Calculated properties

InGa5Al2P8 (Pm, No. 6), neutral interstitial hydrogen atom, 32-atom cell, from the pure elements / PBEsol / defect formation enthalpy ΔHf 1.88 eV
MgPt4Zn3 (I4/mmm), Cd substituting for Zn (next to 4 Mg and 8 Pt), 1 in 15 / HSE06 / substitution energy 0.63 eV